DFT results

## Zn₂Cd₂S₃Te in R3m, No. 160
PBE0 results
calculated E_g (direct): 1.187 eV

## ZnPt₂Ca₂ in Immm, No. 71
optB88-vdW results
calculated electronic band gap: 0.00 eV